Calculated properties

Compound	Symmetry	System	Functional	Remark	Energy of formation [eV per atom]	experiment
ordered Mg0.4Zn0.6O	#8	-	DFT (r2SCAN)	-	-2.16	-
ordered Sn0.25Ge1.75Pb	#156	-	DFT (LDA)	doubtful: it includes the strain energy of another functional's geometry	0.26	-
ZrMoN2	#12	-	DFT (LDA)	doubtful: it includes the strain energy of another functional's geometry	-1.52	-
ordered AlAs0.4Sb0.6	#119	-	PBE+D3(BJ)	-	-0.20	-
MnV2SnO6	P21/m	-	PBE+U	-	-2.24	-
Ru3AuAlB7	#6	-	PET-OMat-S (machine-learned potential)	-	-0.01	-
GeSn4C	#44	-	PET-MAD-S 1.6 (machine-learned potential)	-	0.51	-
ZrIr3Si3Ge	#6	-	PW91	doubtful: it includes the strain energy of another functional's geometry	-0.54	-
InGaO3	R3	R3 order with 88% unlike pairs	SevenNet-l3i5+D3(BJ) (machine-learned potential)	-	-1.74	-
ordered In0.75Sc0.25N	#156	-	DFT (PBEsol)	-	-0.43	-
ZnSn3S4	R-3m	-	DFT (PBE)	-	-0.38	-
LiRu2CuO6	R32	-	AM05	-	-1.07	-
ordered CdS0.5Se0.25Te0.25	#47	-	DFT (PBE)	-	-0.38	-
InGa5As3Sb3	#8	-	PBE+D3	-	-0.21	-
TiSSe	P3m1	-	PBE+D3(BJ)	-	-1.27	-
YZr3	#221	-	revPBE	-	0.13	-
ordered Ti1.5Zr1.5C2	#156	-	MACE-MPA-0 (machine-learned potential)	-	-0.67	-
PbSnPAs	#160	-	DFT (LDA)	-	0.20	-
Rb4CrS4	#215	-	optB88-vdW	doubtful: it includes the strain energy of another functional's geometry	-1.27	-
NbMoTe4	#8	-	rVV10	-	-0.27	-
Pb2HfTiO6	P4/mmm	-	SevenNet-0+D3(BJ) (machine-learned potential)	-	-2.50	-
AgIn	#221	-	DFT (PBEsol)	doubtful: it includes the strain energy of another functional's geometry	0.06	-
ZnSnO2	#99	-	vdW-DF-cx	doubtful: it includes the strain energy of another functional's geometry	-1.21	-
ordered Hf1.5Ti0.5AlC	#164	P-3m1 site ordering, fraction of unlike pairs = 0%	DFT (r2SCAN)	-	-0.80	-
Hf2TiSe6	#164	-	PET-OMAD-S (machine-learned potential)	doubtful: it includes the strain energy of another functional's geometry	-1.24	-
TiV3O8	#25	-	DFT (PBE)	-	-2.50	-
InGaNSb	#8	-	r²SCAN+rVV10	-	-0.03	-
PdSe2	P63/mmc	-	rVV10	-	-0.01	-
Sn3HfO8	R-3	-	DFT (r2SCAN)	doubtful: it includes the strain energy of another functional's geometry	-2.29	-
Hf2ZrSnO8	#160	-	RPBE	doubtful: it includes the strain energy of another functional's geometry	-2.72	-
ordered Sc0.375In0.25Al0.375N	#8	Cm site ordering, fraction of unlike pairs = 50%	DFT (PBEsol)	-	-1.13	-
rhombohedral bismuth telluride	#166	-	PET-OMat-S (machine-learned potential)	-	0.06	formation enthalpy = -78.24 kJ/mol (298 K)